Compound  Symmetry  Case  Method  Result
Zr$_{4}$Sb$_{2}$AsP  P$\bar{3}$m1, No. 164  $\mathrm{V_{As}}^{×}$ defect, supercell size: 32 atoms, reference: pure elements  r²SCAN  E$_{form}$ 4.57 eV
SrCu$_{3}$  C2/m, No. 12  $\mathrm{N_{i}}^{×}$ defect, calculated in a cell of 36 atoms  r²SCAN  maximum host-atom displacement 0.325 Å